Calculated properties

1. BaSi4O9 (P-6c2): HSE06 theoretical largest eigenvalue gap in the neighborhood of the Fermi level 6.190 eV, theoretical energy separation between the highest filled and lowest empty states 6.190 eV
2. Sc2Te3 (P-1), S substituting for Te (site 1 of 6), 1 in 24: HSE06 theoretical largest eigenvalue gap in the neighborhood of the Fermi level 0.796 eV, theoretical energy separation between the highest filled and lowest empty states 0.796 eV
3. CuIrGeS4 (Imma, no. 74), aluminum at the germanium position (Al_Ge), 1 in every 4 substituted: HSE06 theoretical largest eigenvalue gap in the neighborhood of the Fermi level 1.393 eV, theoretical energy separation between the highest filled and lowest empty states 0.000 eV
4. GeSi3 (Pmm2, no. 25), antimony at the germanium position (Sb_Ge), 1 in every 8 substituted: r²SCAN+rVV10 theoretical largest eigenvalue gap in the neighborhood of the Fermi level 0.203 eV, theoretical energy separation between the highest filled and lowest empty states 0.000 eV
5. TiGe3O8 (Pmmm, no. 47), gallium at the germanium position (Ga_Ge) (site 2 of 3), 1 in every 9 substituted: HSE06 theoretical largest eigenvalue gap in the neighborhood of the Fermi level 2.863 eV, theoretical energy separation between the highest filled and lowest empty states 0.000 eV
6. SrCaZnPAs (Cmc21): r2SCAN theoretical largest eigenvalue gap in the neighborhood of the Fermi level 1.124 eV, theoretical energy separation between the highest filled and lowest empty states 1.124 eV
7. Rb3GaF6 (P-1, no. 2): HSE06 theoretical largest eigenvalue gap in the neighborhood of the Fermi level 8.025 eV, theoretical energy separation between the highest filled and lowest empty states 8.025 eV
8. CdZn3S3Se (Pma2): r2SCAN theoretical largest eigenvalue gap in the neighborhood of the Fermi level 2.033 eV, theoretical energy separation between the highest filled and lowest empty states 2.033 eV
9. Sr2LaTaO6 (P2_1/c, no. 14): HSE06 theoretical largest eigenvalue gap in the neighborhood of the Fermi level 5.342 eV, theoretical energy separation between the highest filled and lowest empty states 5.342 eV
10. Zn3SbI3 (Pm), neutral Zn interstitial, 28-atom cell: LDA theoretical largest eigenvalue gap in the neighborhood of the Fermi level 1.328 eV, theoretical energy separation between the highest filled and lowest empty states 1.328 eV
11. Rb2MoO2S2 (C2/c, no. 15), niobium at the molybdenum position (Nb_Mo), 1 in every 4 substituted: SCAN0 (remark: doubtful) theoretical largest eigenvalue gap in the neighborhood of the Fermi level 2.505 eV
12. ScAlNb2O8 (Cm, no. 8), sulfur at the oxygen position (S_O) (site 5 of 8), 1 in every 32 substituted: PBEsol theoretical largest eigenvalue gap in the neighborhood of the Fermi level 2.283 eV, theoretical energy separation between the highest filled and lowest empty states 2.283 eV
13. Rb$_4$Cl$_3$Br (I4/mmm, tetragonal), substitutional K on the Rb site (next to 2 Br and 4 Cl), 1 of 16 replaced: WC theoretical largest eigenvalue gap in the neighborhood of the Fermi level 4.910 eV, theoretical energy separation between the highest filled and lowest empty states 4.910 eV
14. TeSe2, neutral missing selenium atom (V_Se) in a sheet, supercell of 36 atoms: HSE06 (remark: doubtful: the cells may differ in a second way, such as a distortion that only some of them made, so their differences needn't come from the stated change) theoretical largest eigenvalue gap in the neighborhood of the Fermi level 1.270 eV, theoretical energy separation between the highest filled and lowest empty states 1.270 eV
15. Li2LaBiSe4 (P2/m, no. 10): DD-r²SCANH theoretical largest eigenvalue gap in the neighborhood of the Fermi level 2.226 eV, theoretical energy separation between the highest filled and lowest empty states 2.226 eV
16. MgCd2HgS4 (Pm, no. 6), neutral missing magnesium atom (V_Mg), supercell of 32 atoms: HSE06 (remark: doubtful: the run may have ended in a false, metastable or unconverged electronic or spin state) theoretical largest eigenvalue gap in the neighborhood of the Fermi level 2.073 eV, theoretical energy separation between the highest filled and lowest empty states 0.000 eV